Calculated properties

compound, system, theory, remark, net growth per cycle (GPC) of Ir at 300 °C [atoms/nm²], net growth per cycle (GPC) of Ir at 400 °C [atoms/nm²]
"thermal ALD of Ir on Ir(100) from Ir(CH2CHCHCH2)Cp, then H2", "doses: 10 Pa for 2 s then 100 Pa for 10 s, with 5 s purges", a mean-field microkinetic model on rev-vdW-DF2 (worse than guessing on published processes), "this model missed its lab check; the model has no sink for the precursor's carbon, so any that stays limits growth; self-limited growth", 0.33, 0.85